SiHCl3 adsorbed on Si-terminated Mo3Si(110) by r2SCAN+rVV10//rev-vdW-DF2 (remark: the same calculation in rev-vdW-DF2 missed its lab check on binding energies) → ΔG_ads (harmonic approximation, 200 °C, 10 Pa) 0.66 eV, ΔG_ads (harmonic approximation, 300 °C, 10 Pa) 0.90 eV, ΔG_ads (harmonic approximation, 400 °C, 10 Pa) 1.13 eV
elementary step C₂H₅* + * → CH₃CH* + H* on CoSi₂(111) with Si termination by r2SCAN+rVV10//rev-vdW-DF2 (remark: the same calculation in rev-vdW-DF2 missed its lab check) → activation energy from the adsorbed reactant 0.58 eV
gas-phase reaction e + PdH → H⁺ + Pd + 2e by r2SCAN-D4//ωB97X-D3(BJ) (remark: not checked against measurements) → thermochemical threshold E_th(0 K) 16.24 eV
otherwise H-covered Si0.25Ge0.75(001)-2×1, band of the antisymmetric deformation of GeH3 bonded to Si (4 modes per cell) at the reacting site after the step Ge2H6(g) → GeH3* + GeH3* (at the two atoms of one dimer (bare Si and bare Si)), 2.5 nm² cell by r2SCAN+rVV10 (remark: the product may have lower forms) → harmonic wave number of the lowest-energy mode in the band 875 cm⁻¹, position of the band's highest-lying mode in the harmonic approximation 881 cm⁻¹
silicon dangling bond with two Si neighbors and one O neighbor, near the interface of a HfO₂/SiO₂ bilayer on Si(001), interface 1 (SiO₂ on the upper Si(001) face), 0.6 Å into the Si by HISS (remark: one site in one model; one charge is only metastable; the same calculation in HSE06 failed its lab check) → trap energy E_T − E_V for the 0/-1 transition, referenced to the Si valence band 1.69 eV
polar orthorhombic ZrO₂ with Ge substituting for 6.25% of the cations, (111) growth plane, -1% biaxial strain, disorder represented by a single quasi-random Zr₃₀Ge₂O₆₄ supercell by r2SCAN+rVV10 → mean Born effective charge on Ge atoms 4.46 e, mean Born effective charge on Zr atoms 5.36 e, mean Born effective charge on O atoms -2.65 e
O vacancy holding two H in amorphous Ga-Zn oxide (Ga:Zn = 1:2), 7 sampled electron trap sites, E_F at the CBM by r²SCAN (remark: a learned potential made the glass; not checked against measurements) → proportion of sites with a stable charge of +2 71 %, proportion of sites with a stable charge of 0 29 %
Os in P6₃/mmc, no. 194 by rev-vdW-DF2 → crystal binding energy relative to isolated atoms 8.71 eV atom⁻¹ [experimental value: cohesive energy = 788.3 kJ/mol (enthalpy of atomisation)]
amorphous multicomponent oxide with In, Ga and Zn cations in a mole ratio of 10:1:1, O atom (bonded to 3 In and 1 Zn at 2.13 to 2.24 Å), defect-free quenched configuration #2 by HSE06 on r2SCAN geometries (remark: such values missed their lab check; a learned potential made the glass) → C_Q(¹⁷O) 1.51 MHz
polar orthorhombic (Pca21) HfO2 with uncompensated vacancies on 1.56% of the O sites, stress-free, Hf32O63 cell, uniform polarization reversal through the tetragonal structure by r²SCAN (remark: not checked against measurements) → barrier height for polarization switching 81.9 meV per formula unit, relative energy of the reversed state (initial state = 0, dopants not redistributed) 0.0 meV per formula unit, spontaneous polarization P_s (half the switched charge along c) 52.7 μC cm⁻²
SiMe4 adsorbed on bare AlN(10-10), coverage 1.08 per nm², reacted: split into SiC3H9 (on Al and N) and CH3 (on Al), 1 Si-C bond opened by rev-vdW-DF2//r2SCAN+rVV10 (remark: not checked against measurements; other products may be lower) → ΔE_ads, reactive, from the gas phase (exothermic < 0) -1.99 eV
2L GaSe in the parallel AbbA BccB structure, atomic planes listed from the bottom, A/B/C for anions and a/b/c for cations by HSE06 on r2SCAN+rVV10 geometries (remark: not checked against measurements) → calculated E_g 2.46 eV
gaseous SeMe(NCO), name: (isocyanato)(methyl)selenium by ωB97M-V//ωB97X-D3(BJ) → energy of the relaxed cation relative to the cation at the neutral geometry -0.18 eV
C54 TiSi₂ in Fddd, no. 70, gold substitutional on titanium (AuTi) by PBEsol (remark: not checked against measurements) → Ω_rel 3.1 Å3, rate of change of formation energy with (001) in-plane biaxial tensile strain -44 meV/%, strain coefficient of the formation energy for uniaxial stress along [100], tension positive 6 meV/%
Ti₅Si₃ in P6₃/mcm, no. 193, interstitial titanium (Tiᵢ), displacing one Si atom from its lattice site by RPBE + dilute-defect thermodynamics (remark: not checked against measurements) → low-temperature effective formation energy at exact stoichiometry 2.52 eV
zinc-blende InSb in F-43m, interstitial Mg by DD-RSH-CAM (remark: a lower state may be missing; this method missed its lab check) → highest stable charge state 2 e, minimum stable charge state 0.00 e
hexagonal wurtzite Zn₀.₆₇Mg₀.₃₃O(0001) slab between the N-terminated (111) surfaces of two NbN electrodes shorted together, NbN in the rock-salt structure constrained to the film's in-plane cell, ordered alloy 8 cationic layers thick with minority cations along zigzag chains, one domain, sharp interfaces, polarization directed away from the electrode next to the first layer by r2SCAN+rVV10 (remark: not checked against measurements; an electrode reconstructed) → out-of-plane polar offset Δz(cation–anion) at cation plane 7 0.61 angstrom, out-of-plane polar offset Δz(cation–anion) at cation plane 8 0.63 angstrom
FSG dielectric (SiOF) with [F] = 7 at.% (Si₃₆F₈O₆₈), reaction Si-O + HF → Si-F + H-O of one molecule with one Si-O bond, one representative site, d(Si–O) = 1.62 Å, ∠Si–O–Si = 150°, attacked Si bound to 4 O, leaving O to 2 Si by r2SCAN+rVV10 (remark: this method missed its lab check on reaction energies; the glass is a bond-switching model) → Δ_rE relative to the infinitely separated molecule and glass, negative if exoergic -0.16 eV
the gas-phase dissociative electron attachment e⁻ + NbCl4(SMe) → NbCl4⁻ + SMe by PBE0-D3(BJ)//ωB97X-D3(BJ) (remark: not checked against measurements) → thermochemical threshold E_th(0 K) -0.49 eV
bare Pt(111) surface, reaction Hf(NMe2)4 → C8H23HfN4* + H* (by C-H scission; Hf(NMe2)4 = tetrakis(dimethylamido)hafnium) at a full inhibitor layer of butanethiol (bound by BuSH → C4H9S* + ½ H2; 5.4 per nm²), 1.67 nm² supercell by rev-vdW-DF2//r2SCAN+rVV10 (remark: not checked against measurements; a higher saddle may lie on the way; a surface atom is drawn up, over an unknown barrier; an unconfirmed saddle) → saddle-point energy relative to the isolated reactants 2.14 eV, transition-state energy relative to the adsorbed state 2.66 eV, transition-state destabilization by the inhibitor (positive if raised), inhibited minus uninhibited surface at their respective best sites 4.90 eV
gas-phase dissociation GaMe(NMe2)2 → GaMe(NMe2) + NMe2 by ωB97M-V//ωB97X-D3(BJ) (remark: not checked against measurements) → BDE(0 K) 3.20 eV
hcp Ru in P6₃/mmc, no. 194, substitutional cobalt impurity (CoRu) by PBEsol (remark: this method missed its lab check) → change in defect formation energy at -1.5% volumetric strain under hydrostatic deformation -98 meV, change in defect formation energy at +1.5% volumetric strain under hydrostatic deformation 90 meV, strain-induced change in formation energy, (001) biaxial strain of -2% -207 meV, strain-induced change in formation energy, (001) biaxial strain of +2% 147 meV, change in defect formation energy at -1% strain under uniaxial stress along [100] -36 meV, change in defect formation energy at +1% strain under uniaxial stress along [100] 29 meV
gas-phase reaction SbCl3(NMe3) → SbCl3 + NMe3 by CCSD(T)//PBE0-D3(BJ) (remark: not checked against measurements) → bond dissociation enthalpy (BDE) at 298 K 61.8 kJ mol⁻¹
amorphous Si3N4 with 4.3 NH2 and 4.3 NH per nm², reaction [C5H7O2]* + HfCp(NMe2)3 → NMe2* + [C5H7O2]Hf(C5H5)(NMe2)2 (HfCp(NMe2)3 = (cyclopentadienyl)tris(dimethylamido)hafnium) at a full inhibitor layer of acetylacetone (enol) (bound by Hacac + NH2* → C5H7O2* + NH3; 3.4 per nm²), 1.16 nm² cell, gas at 10 Pa by transition-state theory on r2SCAN+rVV10 (remark: not checked against measurements; a structure isn't fully relaxed; from a constrained structure, not a true saddle; its edge-sharing tetrahedra may be unusually reactive; one patch of a glass that a learned potential made; other bonds change too; the final products' energy is unknown; the slab has a lower form; with estimated vibrations) → lg(r_net / s⁻¹) per site, competing pathways excluded, T = 150 °C -60.1, lg(r_net / s⁻¹) per site, competing pathways excluded, T = 250 °C -49.4, lg(r_net / s⁻¹) per site, competing pathways excluded, T = 350 °C -42.2
gas-phase reaction Al(CH3CH(CH3)O)(CH3)2 + cyclo[OSiH2OSiH2OSiH2] → Al(OSiH2OSiH2OSiH2CH3)(CH3CH(CH3)O)(CH3), second reactant: a molecular model of a siloxane ring of three Si; surface modeled: silica by ωB97M-V//ωB97X-D3(BJ) (remark: not checked against measurements; the new group bends back onto the metal, which a surface may not allow) → enthalpy change of the reaction at 298 K -131.2 kJ mol⁻¹, reaction Gibbs energy Δ_rG at 100 °C and 1 bar -58.6 kJ mol⁻¹, reaction Gibbs energy Δ_rG at 200 °C and 1 bar -39.2 kJ mol⁻¹, reaction Gibbs energy Δ_rG at 300 °C and 1 bar -20.0 kJ mol⁻¹, reaction Gibbs energy Δ_rG at 400 °C and 1 bar -0.9 kJ mol⁻¹
wurtzite AlN with Mg on 16.7% of the cation sites and Hf on 16.7% of the cation sites, (0001) film at -3% biaxial strain, one quasi-random Al32Mg8Hf8N48 cell by r2SCAN+rVV10 → ρ 4.949 g cm⁻³, effective polar phonon frequency normal to the c axis 634 cm⁻¹, effective frequency of polar phonons polarised along c 557 cm⁻¹
amorphous oxide of Ga and Zn in the atomic ratio 1:1, Zn atom (bonded to 4 O; 3.89 Å from the defect) at an O vacancy (charge +2; the missing O was bonded to 2 Ga and 1 Zn; nearest metals Ga at 1.9 Å, Ga at 2.0 Å, Zn at 2.2 Å, Zn at 3.1 Å and Ga at 3.2 Å) by r²SCAN (remark: not checked against measurements; a learned potential made the glass; without the cell's charged background, about 0.2 eV higher per unit of positive charge; with the core hole its sign may differ) → initial-state Zn 1s binding energy relative to the average for zinc in the defect-free film 0.80 eV, initial-state Zn 1s core-level binding energy shift relative to the same atom in the defect-free structure 0.42 eV
bare TiN(100) vs. a-SiO₂, σ(OH) = 4.1 nm⁻², initial uptake of TiCl4 after the inhibitor bis(dimethylamino)dimethylsilane (100 Pa; a full layer wherever it stays), precursor pressure of 10 Pa by transition-state theory on optB88-vdW//r2SCAN+rVV10 (no better than guessing on published processes) (remark: r2SCAN+rVV10 missed its lab check on sticking probabilities; first steps on ideal surfaces, not a film's selectivity; one patch of a glass that a learned potential made; the slab has a lower form; this approach missed its lab check on selectivity; uptake on SiO2 may be too high; uptake on TiN(100) may be too high) → decades of uptake selectivity, TiN(100) over SiO₂, at 150 °C 3.3, decades of uptake selectivity, TiN(100) over SiO₂, at 250 °C 3.5, decades of uptake selectivity, TiN(100) over SiO₂, at 350 °C 3.7
adsorbed Al(CH₃CH(CH₂)CH₃)2Cl on the Al–Ni-terminated (110) surface of NiAl by r2SCAN+rVV10//rev-vdW-DF2 (remark: the same calculation in rev-vdW-DF2 missed its lab check on binding energies) → ΔG_ads (harmonic approximation, 200 °C, 10 Pa) -0.24 eV, ΔG_ads (harmonic approximation, 300 °C, 10 Pa) 0.05 eV, ΔG_ads (harmonic approximation, 400 °C, 10 Pa) 0.34 eV
silanol-terminated SiO₂ (α-cristobalite, (101) face) with 4.9 single ≡Si–OH sites per nm², C atom (in C2H5Cl3Mo; bonded to 3 H and C) of the adsorbed product of the step O-MoCl4* + BEt3 → O-MoEtCl3* + BEt2Cl (earlier: MoCl5 binds at O-H and loses Cl as HCl), areal coverage of 0.61 per square nanometer by HSE06 ΔSCF on r2SCAN+rVV10 geometries (remark: its lab check passed, but had no case like this; the product may have lower forms) → C 1s core-electron binding energy (CEBE) from the adsorbate-free substrate's vacuum level on a scale anchored to one measured line 290.59 eV
interstitial O in amorphous In-Ga-Zn oxide (In:Ga:Zn = 2:1:1), at a site where it rests at charge 0 as a peroxide ion, with O bonded to Ga at 1.87 Å, In at 2.22 Å, and O bonded to Zn at 2.12 Å, In at 2.13 Å, In at 2.50 Å, Fermi level at the conduction band minimum, against ½O2 by r²SCAN (remark: a learned potential made the glass; not checked against measurements, and a related check on crystals missed; one site in one model; includes a lasting rearrangement of the glass) → formation energy of the defect in the -2 charge state -0.60 eV
bare Si(100), with buckled dimers (p(2×2)), one impact of a neutral 25 eV Ar atom, incident along the normal, on a line that passes 1.79 Å from Si at the top and 0.84 Å from Si 1.4 Å below the top, slab at 0 K, depths below the host's highest atom, negative above it by r2SCAN molecular dynamics (remark: one trajectory, not a mean) → ΔE_pot at 36.9 fs 8.86 eV, ΔE_pot at 40.2 fs 8.96 eV, ΔE_pot at 78.7 fs 12.92 eV, ΔE_pot at 180.7 fs 16.39 eV, ΔE_pot at 297.7 fs 12.96 eV, ΔE_pot at 378.7 fs 9.27 eV